Simulation summary

Sb2SeSI2 (Pmc21) by SevenNet-0+D3(BJ) (machine-learned potential) -> enthalpy of formation -0.5 eV atom⁻¹
indium antimonide (InSb), thin (110)-oriented layer, about 12 Å thick, with P for the outermost Sb by PBE -> nearest-neighbor distance averaged over all atoms 2.722 angstrom, thickness t measured between outermost atomic centres 9.147 angstrom, first-neighbor distance from a substitutional site to the film's host atoms 2.585 angstrom
VSn2S3Se3 (Cm) by PBE+D3(BJ) -> magnetic moment per atom 0.1 μB/atom
ScZrGa2 (Pmmm), (110) surface, 7.2 Å film by PBEsol -> vacuum work function 4.1 eV
MgZnAl4O8 (F-43m), neutral Al vacancy, 28-atom cell, from the pure elements by MACE-MPA-0 (machine-learned potential) -> formation enthalpy 12.0 eV
cuprostibite (Cu2Sb), Sn on the Sb site, 25% Sn by r2SCAN -> a-axis length 3.967 angstrom, c lattice constant 6.115 angstrom, average distance from the impurity site to the 9 nearest atoms 2.752 angstrom, ΔV_atom/V_atom -0.780 %
potassium palladium hydride (K2PdH4) (I4/mmm), neutral vacant Pd site, 35-atom cell, from the pure elements by PBEsol -> formation enthalpy 1.3 eV
tungsten ruthenium oxide (WRuO4) (Cmmm), (010) slab, 6.8 Å film by PW91 -> vacuum work function 5.3 eV
HfTi3Si8 (C222), neutral Ti-on-Si antisite (next to 2 Hf, 9 Si and 3 Ti), 36-atom cell by r2SCAN -> DOS within ~0.4 eV of E_F 0.401 states/eV per atom
Ga2AlP3 (P3m1), (11-20) surface, 3.9 Å film by PBE -> nearest-neighbor distance averaged over all atoms 2.303 angstrom, film thickness t from the outermost nuclear positions 2.343 angstrom, minimum interatomic distance 2.301 angstrom
NbW2MoSe8 (P3m1) by GFN1-xTB (tight binding) -> DOS within ~0.4 eV of E_F 0.300 states/eV per atom
potassium yttrium sulfide (KYS2) (R-3m), (11-20) slab, 10.1 Å film by revPBE (remark: doubtful: it includes the strain energy of another functional's geometry) -> surface formation energy 0.6 J m⁻²